Computed values

According to DFT-LDA, VTi₂HfO₈ (C222, orthorhombic) (under biaxial strain of +0.8% in the (100) plane) has a calculated E_gap of 0.00 eV.